{"compound": "Hg5S2Se3", "space_group": "I-4m2", "method": "Stillinger-Weber (force field)", "shear modulus (Hill average) [GPa]": 20.73, "Young's modulus (Hill average) [GPa]": 55.52, "elastic constant C11 [GPa]": 88.05, "elastic constant C12 [GPa]": 37.83, "elastic constant C13 [GPa]": 47.26, "elastic constant C33 [GPa]": 78.18}
{"compound": "Zn2PtSc3", "space_group": "P-3m1, trigonal", "method": "PET-OMat-S (machine-learned potential)", "shear modulus (Hill average) [GPa]": 39.19, "Young's modulus (Hill average) [GPa]": 103.1, "elastic constant C11 [GPa]": 159.8, "elastic constant C12 [GPa]": 70.48, "elastic constant C13 [GPa]": 50.39, "elastic constant C33 [GPa]": 175.3}
{"compound": "Ta2O5 (ditantalum pentoxide)", "space_group": "Cmmm, orthorhombic", "system": "under 1.5 GPa", "method": "DFT-PBEsol", "shear modulus (Hill average) [GPa]": 70.39, "Young's modulus (Hill average) [GPa]": 192.2, "Poisson's ratio (Hill average)": 0.365, "longitudinal speed of sound in a polycrystal [km/s]": 6.585, "transverse speed of sound in a polycrystal [km/s]": 3.037, "experiment": "Ta2O5 (phase not stated): shear modulus 58 GPa (effective C44 of textured sputtered film, surface acoustic waves), Young's modulus 119 GPa (film, e-beam deposited on Co-Cr substrate), Poisson's ratio 0.23 (deposited film), longitudinal speed of sound 4.8 km/s (textured polycrystalline sputtered film), transverse speed of sound 2.6 km/s (textured polycrystalline sputtered film)"}
{"compound": "ordered Cd0.5Hg0.5Se0.25Te0.75", "space_group": "P3m1, trigonal", "method": "PET-OMat-S (machine-learned potential)", "shear modulus (Hill average) [GPa]": 13.16, "Young's modulus (Hill average) [GPa]": 35.05, "elastic constant C11 [GPa]": 53.63, "elastic constant C12 [GPa]": 28.91, "elastic constant C13 [GPa]": 21.64, "elastic constant C33 [GPa]": 61.86}
{"compound": "ordered Ta0.2Nb0.8", "space_group": "I4/mmm, tetragonal", "method": "PET-OMAD-S (machine-learned potential)", "shear modulus (Hill average) [GPa]": 21.44, "Young's modulus (Hill average) [GPa]": 61.44, "elastic constant C11 [GPa]": 194.2, "elastic constant C12 [GPa]": 130.9, "elastic constant C13 [GPa]": 131.8, "elastic constant C33 [GPa]": 195.8}
{"compound": "ScPt2Cu", "space_group": "I4/mmm", "method": "SevenNet-0 (machine-learned potential)", "shear modulus (Hill average) [GPa]": 40.47, "Young's modulus (Hill average) [GPa]": 112.5, "elastic constant C11 [GPa]": 221.4, "elastic constant C12 [GPa]": 172.9, "elastic constant C13 [GPa]": 136.1, "elastic constant C33 [GPa]": 210.8}
{"compound": "Ba4PI5", "space_group": "C2/m, monoclinic", "method": "DFT-PBEsol", "shear modulus (Hill average) [GPa]": 7.02, "Young's modulus (Hill average) [GPa]": 17.91, "Poisson's ratio (Hill average)": 0.276, "longitudinal speed of sound in a polycrystal [km/s]": 2.274, "transverse speed of sound in a polycrystal [km/s]": 1.265, "elastic Debye temperature [K]": 117.1}
{"compound": "Ti2HfSiC4", "space_group": "P3m1, trigonal", "method": "PET-OMat-S+D3(BJ) (machine-learned potential)", "shear modulus (Hill average) [GPa]": 42.31, "Young's modulus (Hill average) [GPa]": 116.8, "elastic constant C11 [GPa]": 245.9, "elastic constant C12 [GPa]": 128.1, "elastic constant C13 [GPa]": 138.2, "elastic constant C33 [GPa]": 177.9}
{"compound": "Cd6Te5Se", "space_group": "Cm, monoclinic", "method": "PET-OMat-S (machine-learned potential)", "shear modulus (Hill average) [GPa]": 13.51, "Young's modulus (Hill average) [GPa]": 36.02, "highest zone-centre vibration of the computed cell [cm⁻¹]": 162.2, "energy of mixing from CdSe and CdTe in the R3m structure [meV/atom]": 6.790, "Poisson's ratio (Hill average)": 0.333, "longitudinal speed of sound in a polycrystal [km/s]": 3.142}
{"compound": "Zn5Cd2Te7", "space_group": "R3m, rhombohedral", "method": "Stillinger-Weber (force field)", "shear modulus (Hill average) [GPa]": 20.56, "Young's modulus (Hill average) [GPa]": 54.25, "elastic constant C11 [GPa]": 84.09, "elastic constant C12 [GPa]": 38.33, "elastic constant C13 [GPa]": 32.56, "elastic constant C33 [GPa]": 76.16}
{"compound": "ordered Zn0.25Cd0.75SbP", "space_group": "P1, triclinic", "method": "DFT-PBEsol", "shear modulus (Hill average) [GPa]": 21.33, "Young's modulus (Hill average) [GPa]": 54.39, "highest zone-centre vibration of the computed cell [cm⁻¹]": 418.0, "energy of mixing from CdSbP and ZnSbP in the C2 structure [meV/atom]": -0.153, "Poisson's ratio (Hill average)": 0.275, "longitudinal speed of sound in a polycrystal [km/s]": 3.476}
{"compound": "Cu3PdNi4", "space_group": "R-3m", "method": "MACE-MPA-0 (machine-learned potential)", "shear modulus (Hill average) [GPa]": 71.86, "Young's modulus (Hill average) [GPa]": 188.1, "elastic constant C11 [GPa]": 293.6, "elastic constant C12 [GPa]": 120.4, "elastic constant C13 [GPa]": 87.87, "elastic constant C33 [GPa]": 297.8}